| crystal | space group | system | method | remark | result |
|---|---|---|---|---|---|
| Pd2AuTl | P4/mmm | - | SCAN | doubtful: it includes the strain energy of another functional's geometry | energy relative to the Fm-3m ordering 33.48 meV per atom |
| Hf5RhIr4 | P4/mmm | - | MACE-MPA-0 (machine-learned potential) | - | ΔHf -0.9 eV/atom |
| sulvanite-type Cu3TaS4 | - | - | optB88-vdW | - | electron band mass 1.24 m₀ |
| Co4PtPd2Ni3 | P4mm | external pressure of 20 GPa | r²SCAN | - | density of states N(E) averaged over approximately EF ± 0.2 eV 0.821 states/eV per atom; spin polarization near the Fermi level -62.27 %; maximum site-projected spin moment 2.030 μ_B |
| Ti5MoCu4 | P4/mmm | using the Ti5MoRu4 cell parameters | HSE | - | magnetic moment per atom 0.4 Bohr magnetons per atom |
| Ti2FeCoSb2 | R3m | - | SevenNet-0 (machine-learned potential) | - | G_Hill 40.27 GPa; E_VRH 108.4 GPa; c11 177.6 GPa; c12 95.43 GPa; c13 89.96 GPa; c33 156.9 GPa |
| AgInSeTe | R3m | - | HSE | doubtful: it includes the strain energy of another functional's geometry | ΔHf -0.4 eV/atom |
| MoTiSiC3 | P3m1 | - | r²SCAN | doubtful: the cell is unstable against strain in DFT | bulk elastic modulus 205 GPa |